Compound; Space group; Case; Functional; Work function φ [eV]
TiMo6; Fmmm; (001) surface, 15.4 Å film; N12; 4.25